Relaxed structures from a DFT study of the reaction N2H4* → NH2NH* + H* on Ru(0001) precovered with 1.3 chd per nm²

They can include metastable forms and reference structures, such as a clean host or a free molecule. Learned potentials proposed many of the starting structures, and made any amorphous part.

A slab (C12H16Ru100), relaxed in rev-vdW-DF2 with the first 50 atoms held:
128
Lattice="13.5531 0 0 -6.7765 11.7373 0 0 0 22.5" pbc="T T F"
Ru 0 1.565 6
Ru 2.711 1.565 6
Ru 5.421 1.565 6
Ru 8.132 1.565 6
Ru 10.842 1.565 6
Ru -1.355 3.912 6
Ru 1.355 3.912 6
Ru 4.066 3.912 6
Ru 6.777 3.912 6
Ru 9.487 3.912 6
Ru -2.711 6.26 6
Ru 0 6.26 6
Ru 2.711 6.26 6
Ru 5.421 6.26 6
Ru 8.132 6.26 6
Ru -4.066 8.607 6
Ru -1.355 8.607 6
Ru 1.355 8.607 6
Ru 4.066 8.607 6
Ru 6.776 8.607 6
Ru -5.421 10.955 6
Ru -2.711 10.955 6
Ru 0 10.955 6
Ru 2.711 10.955 6
Ru 5.421 10.955 6
Ru 1.355 0.782 8.138
Ru 4.066 0.782 8.138
Ru 6.777 0.782 8.138
Ru 9.487 0.782 8.138
Ru 12.198 0.782 8.138
Ru 0 3.13 8.138
Ru 2.711 3.13 8.138
Ru 5.421 3.13 8.138
Ru 8.132 3.13 8.138
Ru 10.843 3.13 8.138
Ru -1.355 5.477 8.138
Ru 1.355 5.477 8.138
Ru 4.066 5.477 8.138
Ru 6.777 5.477 8.138
Ru 9.487 5.477 8.138
Ru -2.711 7.825 8.138
Ru 0 7.825 8.138
Ru 2.711 7.825 8.138
Ru 5.421 7.825 8.138
Ru 8.132 7.825 8.138
Ru -4.066 10.172 8.138
Ru -1.355 10.172 8.138
Ru 1.355 10.172 8.138
Ru 4.066 10.172 8.138
Ru 6.777 10.172 8.138
Ru 4.06 3.913 10.248
Ru -0.007 1.563 10.28
Ru 2.71 1.571 10.266
Ru 5.418 1.576 10.287
Ru 8.125 1.575 10.275
Ru 10.849 1.566 10.278
Ru -1.354 3.914 10.275
Ru 1.355 3.914 10.278
Ru 6.779 3.904 10.262
Ru 9.488 3.917 10.271
Ru -2.708 6.264 10.272
Ru 0.003 6.265 10.28
Ru 2.701 6.263 10.279
Ru 5.438 6.255 10.278
Ru 8.127 6.257 10.274
Ru -4.065 8.61 10.276
Ru -1.35 8.614 10.26
Ru 1.364 8.614 10.263
Ru 4.066 8.604 10.259
Ru 6.774 8.611 10.259
Ru 2.712 10.947 10.284
Ru -5.423 10.954 10.278
Ru -2.718 10.956 10.276
Ru 0.002 10.958 10.28
Ru 5.413 10.956 10.282
Ru 1.355 0.78 12.337
Ru 4.049 0.755 12.33
Ru 6.733 0.762 12.317
Ru 9.504 0.822 12.336
Ru 12.227 0.804 12.34
Ru 0.001 3.134 12.342
Ru 2.684 3.116 12.325
Ru 8.178 3.15 12.35
Ru 10.863 3.157 12.332
Ru -1.346 5.478 12.34
Ru 1.331 5.487 12.334
Ru 4.041 5.485 12.325
Ru 9.543 5.51 12.322
Ru -2.701 7.83 12.336
Ru -0.018 7.814 12.326
Ru 2.719 7.817 12.345
Ru 5.469 7.828 12.313
Ru 8.149 7.85 12.331
Ru -4.068 10.172 12.344
Ru -1.395 10.169 12.329
Ru 6.8 10.17 12.335
Ru 6.825 5.494 12.437
Ru 4.098 10.159 12.426
Ru 5.382 3.106 12.459
Ru 1.327 10.231 12.463
H 9.49 1.124 14.21
H 3.795 5.629 14.207
C 7.156 4.153 14.344
C 2.978 9.196 14.37
C 6.096 3.159 14.508
H 8.202 3.799 14.495
H 3.152 8.104 14.506
C 1.611 9.657 14.537
C 4.732 3.584 14.566
C 6.884 5.546 14.611
C 4.086 10.094 14.6
C 1.348 11.063 14.562
H 6.374 2.164 14.867
H 4.01 2.84 14.913
H 7.747 6.153 14.908
H 0.854 8.937 14.861
H 5.028 9.616 14.893
H 0.346 11.35 14.9
C 9.235 0.283 14.955
C 4.412 5.014 14.958
H 11.37 0.327 15.334
H 5.388 6.915 15.349
C 5.624 5.839 15.396
C 3.76 11.344 15.389
H 8.86 0.932 15.769
H 3.659 4.987 15.767
H 5.83 5.609 16.462
H 3.658 11.054 16.456
